Calculated properties

[GFN1-xTB (tight binding)] WNbS2Se2 in P-6m2, #187, at 0.5 GPa: mean atomic volume = 17 Å3/atom
[PBE] NiPtCo2Fe2 in P4mm, #99, +1.2% biaxial strain in the (001) plane: unit-cell edge length a = 2.903 angstrom, lattice parameter c = 8.690 angstrom, theoretical density = 10.96 g cm⁻³, mean nearest-neighbour (NN) spacing = 2.463 angstrom, distance from nickel to the closest atom in its first coordination shell = 2.404 angstrom, longest Ni–X distance (X = first-shell neighbor) = 2.903 angstrom